Computed values

interstitial O near the interface of Al2O3 on cation-terminated In0.5Ga0.5As(001), 3.0 Å into the In0.5Ga0.5As from interface 2, the lower cation-terminated (001) face of In0.5Ga0.5As against Al2O3, bonded to 1 As + 1 Ga at charge 0, bonded to 2 Al + 1 Ga at charge -2 / DFT-r2SCAN (remark: one site in one model; one charge is only metastable; its depth differs with its charge; the same calculation in HSE06 missed its lab check) / defect transition level (0/-2) above EV of In₀.₅Ga₀.₅As 0.60 eV